| Crystal | Symmetry | System | Theory | Remark | Result |
|---|---|---|---|---|---|
| NbTaAsP | #9 | $\mathrm{Si_{As}}$ (site 1 of 2), 1 in every 8 substituted | HSE | - | calculated gap between filled and empty levels 0.000 eV |
| chalcopyrite GaCuS$_{2}$ | - | $\mathrm{Rh_{Cu}}$, 1 in every 8 substituted | r²SCAN | doubtful: the run may have ended in a false, metastable or unconverged electronic or spin state | calculated gap between filled and empty levels 0.000 eV |
| In$_{6}$PAs$_{4}$Sb | #156 | $\mathrm{Pb_{In}}$ (site 4 of 6), 1 in every 18 substituted | HSE | - | calculated gap between filled and empty levels 0.000 eV |
| TiCrAgS$_{4}$ | #24 | $\mathrm{Bi_{Ti}}$, 1 in every 4 substituted | HISS | doubtful | calculated gap between filled and empty levels 0.139 eV; net spin moment of the cell 11 μB; largest spin moment on one atom 2.986 μB |
| AlInB$_{2}$N$_{4}$ | #25 | $\mathrm{Va_{Al}}^{0}$, 32-site supercell | HSE | - | calculated gap between filled and empty levels 1.376 eV; net spin moment of the cell 1 μB; largest spin moment on one atom 0.358 μB |
| Cd2SSe | P-1 | neutral S vacancy (site 1 of 2), 36-atom cell | SG4 | - | calculated gap between filled and empty levels 0.000 eV |
| anti-bixbyite Zn$_{3}$N$_{2}$ | - | $\mathrm{Ge_{Zn}}$, 1 in every 24 substituted | GGA-PBEsol | - | calculated gap between filled and empty levels 0.000 eV |
| TaP | #109 | $\mathrm{Nb_{Ta}}$, doped with 10% niobium | r²SCAN+rVV10 | - | calculated gap between filled and empty levels 0.000 eV |